First-principles data

Task: estimate the HSE06 ΔSCF on r2SCAN geometries result for a Zn atom (with a share of the trapped electrons; neighbours O at 1.98, 2.05 and 2.07 Å; nearest metal In at 2.57 Å; 2.03 Å from the defect) at an O vacancy (charge 0; the missing O was bonded to 3 In and 1 Zn; nearest metals In at 1.7 Å, Zn at 2.0 Å, In at 2.5 Å, In at 2.9 Å and In at 2.9 Å) in InGaZnO4 (amorphous, low density, 5.53 g/cm³) (remark: not checked against measurements; a learned potential made the glass).
Answer: core-level Zn 2p binding-energy shift (relative to its element's mean in the defect-free film) -0.02 eV